Calculated properties

compound	space group	case	functional	remark	result	measured
AsIn4NPSb	No. 8	under uniaxial strain of -0.75% in the [010] direction	PET-OMat-S+D3(BJ) (machine-learned potential)	-	strain energy 0.282 meV per atom; uniaxial stress (tension positive) -0.443 GPa	-
rhombohedral GeTe	-	(0001) plane strained biaxially by +0.5%	PBEsol	without LO-TO splitting	maximum zone-center phonon frequency (no LO-TO splitting) 118 cm⁻¹	unstrained GeTe (rhombohedral, R3m): highest zone-centre phonon = 122 cm⁻¹ (A1 mode, Raman)